Calculated properties

* monoclinic Mo2SSeTe2 (C2/m, No. 12): HSE06+D3 lattice parameter along the a axis 27.55 Å, unit-cell edge length b 3.340 Å, cell parameter along the c axis 5.784 Å, mass density 7.111 g/cm^3, average nearest-neighbor distance ⟨d_NN⟩ 2.514 Å, ∠(a, c) of the conventional cell 101.6 deg
* hexagonal CoMoRu4 (P-6m2, No. 187), (11-20) face, 8.1 Å film: r²SCAN+rVV10 workfunction 4.34 eV
* monoclinic Br6IK (C2/m, No. 12): hybrid DFT (HSE06) (remark: doubtful: the k-points may have missed a band edge, or a crossing of bands) calculated largest energy gap near the Fermi level 2.383 eV, calculated highest occupied to lowest unoccupied eigenvalue gap 2.383 eV
* hexagonal lanthanum oxide, H on the O site (4-fold site), 1 in 27: LC-ωPBE (remark: doubtful) net spin magnetisation per cell 1 μB